- excess helium atom in a-WSi2, in one cell, at the highest saddle of the easiest endless path, with nearby atoms Si 1.68, Si 2.10, W 2.92 Å away: r2SCAN (remark: a learned potential made the glass) ωim of He in the fixed host, lowest of three modes 227 cm-1, He vibrational frequency (host atoms fixed, middle of three modes) 430 cm-1, highest of the three local vibrational mode (LVM) frequencies of He in the frozen host 853 cm-1